Calculations on the interface of Al0.1875Ga0.8125P with Al0.4375Ga0.5625P, strained to GaAs0.1875P0.8125 (001) with HSE06 + SOC yield a conduction band offset of Al0.4375Ga0.5625P with respect to Al0.1875Ga0.8125P of -0.148 eV, a valence band offset of Al0.1875Ga0.8125P with respect to Al0.4375Ga0.5625P of 0.154 eV, a calculated energy gap of Al0.1875Ga0.8125P of 2.172 eV and a calculated energy gap of Al0.4375Ga0.5625P of 2.179 eV.
Calculations on the tetragonal SrGa4(101)/rhombohedral GeSb2Te4(0001) interface with r²SCAN+rVV10 yield a shortest film–substrate distance of 2.68 angstrom and an interface dipole (ID) of -2.16 eV.
With r²SCAN+rVV10 with HSE06 band edges, we obtain for the γ-Sr2GeSe4(100)/cubic ScPtSb(110) heterojunction a valence band offset of Sr2GeSe4 with respect to ScPtSb of -2.13 eV and a conduction band offset of Sr2GeSe4 with respect to ScPtSb of -0.27 eV.
With r²SCAN with HSE06 band edges, we obtain for Ni3Si on GaSb(110) (remark: this method failed its lab check) an E_c − E_F at the interface of 0.23 eV and an E_F − E_v at the interface of 0.31 eV.
Calculations on the Au(001)/W2B(101) interface with r²SCAN+rVV10 yield an interfacial work of separation of 3.54 J m-2, a work of adhesion (lesser of the work of separation and twice the metal surface energy) of 2.79 J m-2, an equilibrium wetting angle θ_eq of 0 degrees and an interfacial distance of 1.96 angstrom.
With r²SCAN+rVV10, we obtain for the trigonal SiO2(10-10)/α-Al(111) interface (remark: an idealized interface; this method failed its lab check) a relaxed-ion inverse interface capacitance of -2.4 m²/F and a relaxed-ion equivalent oxide thickness change ΔEOT of -0.8 angstrom.
With r²SCAN+rVV10, we obtain for the fcc Co(100)/cubic CoAl2O4(100) interface (remark: this method failed a lab check: work of separation) an interfacial work of separation of 2.04 J m-2.
Calculations on crystalline Ni3Ir on amorphous HfSiO4 with r²SCAN with HSE06 band edges (remark: a learned potential made the glass; doubtful) yield an E_F − E_v at the interface of 3.512 eV.
With r²SCAN with HSE06 band edges, we obtain for TiH2 on 6H-SiC(000-1) (remark: this method failed its lab check) an E_c − E_F at the interface of -0.09 eV and an E_F − E_v at the interface of 3.00 eV.
With a dielectric-dependent hybrid + SOC, we obtain for the interface of β-Al0.75In0.5Ga0.75O3 with β-Ga2O3, strained to β-Al0.75In0.5Ga0.75O3 (−201) a conduction band offset of β-Ga2O3 with respect to β-Al0.75In0.5Ga0.75O3 of -0.372 eV, a calculated energy gap of β-Al0.75In0.5Ga0.75O3 of 4.957 eV and a calculated energy gap of β-Ga2O3 of 4.779 eV.
With r²SCAN+rVV10 with HSE06 band edges, we obtain for a MoSSe/WSi2N4 heterobilayer a conduction band offset of MoSSe with respect to WSi2N4 of -0.654 eV.
Calculations on a film of Nb3Rh on CdS(0001) with r²SCAN with HSE06 band edges (remark: this method failed its lab check) yield an E_c − E_F at the interface of -0.44 eV and an E_F − E_v at the interface of 2.60 eV.
With a dielectric-dependent hybrid + SOC, we obtain for the interface of SrZrO3 with NaTaO3, strained to KTaO3 (001) a valence band offset of SrZrO3 with respect to NaTaO3 of -0.305 eV, a calculated energy gap of SrZrO3 of 5.897 eV and a calculated energy gap of NaTaO3 of 4.064 eV.
Calculations on crystalline CdNb on amorphous ZrO2 with 2 O/nm² between them with DFT-r2SCAN (remark: a learned potential made the glass) yield a vacuum WF of the gate electrode with the dielectric removed of 4.296 eV and an unrelaxed work of separation of 2.471 J m-2.
Calculations on Al0.3125Ga0.6875N/Al0.625Ga0.375N on Al0.625Ga0.375N(10−10) with HSE06 + SOC (remark: this method failed a lab check: barrier for holes) yield a valence band offset of Al0.3125Ga0.6875N with respect to Al0.625Ga0.375N of 0.251 eV.
Calculations on an a-Hf0.6Sc0.4O1.54N0.17/GaN gate stack with DFT-r2SCAN (remark: a learned potential made the glass) yield a dielectric layer mass density of 7.203 g/cm³ and an insulator's high-frequency relative permittivity ε_∞ of 4.436.
Calculations on orthorhombic ZrPtGe(001) deposited on hexagonal WSe2(0001) with r²SCAN+rVV10 with HSE06 band edges (remark: this method failed a lab check: a barrier's change between two metals on one substrate) yield an E_c − E_F at the interface of 0.45 eV and an E_F − E_v at the interface of 0.96 eV.
Calculations on the defect chalcopyrite ZnIn2Se4(100)/orthorhombic perovskite BaTiO3(100) heterojunction with r²SCAN+rVV10 with HSE06 band edges yield a valence band offset of ZnIn2Se4 with respect to BaTiO3 of 0.23 eV and a conduction band offset of ZnIn2Se4 with respect to BaTiO3 of -1.47 eV.
Calculations on a film of AuGa2 on Ga2AsP(001) with r²SCAN with HSE06 band edges (remark: this method failed a lab check: a barrier's change between two contacts on one III–V crystal; this method failed a lab check: a barrier's change between two nitrides or other such compounds on Si or Ge) yield an E_c − E_F at the interface of 1.38 eV and an E_F − E_v at the interface of 0.43 eV.
With r²SCAN+rVV10, we obtain for the Mo(110)/Y2Si2O7(110) interface (remark: this method failed a lab check: a work of adhesion's change between two substrates) an interfacial work of separation of 1.24 J m-2, a work of adhesion (lesser of the work of separation and twice the metal surface energy) of 1.24 J m-2 and an equilibrium wetting angle θ_eq of 129 degrees.
Calculations on W3Ni on top of a-Al2O3 with DFT-r2SCAN (remark: a learned potential made the glass) yield a vacuum WF of the gate electrode with the dielectric removed of 4.316 eV and an unrelaxed work of separation of 2.267 J m-2.
Calculations on the B2 PrCd(100)/B1 CdO(100) interface with r²SCAN+rVV10 (remark: this method failed a lab check: work of separation) yield an interfacial work of separation of 2.21 J m-2.
With r²SCAN with HSE06 band edges, we obtain for a film of LaSn3 on AlP(110) (remark: this method failed its lab check) an E_c − E_F at the interface of 0.93 eV and an E_F − E_v at the interface of 1.33 eV.
Calculations on largely disordered La on top of a-ZrO2, interfacial oxygen 7 nm⁻² with DFT-r2SCAN (remark: a learned potential made the glass) yield a vacuum WF of the gate electrode with the dielectric removed of 2.765 eV.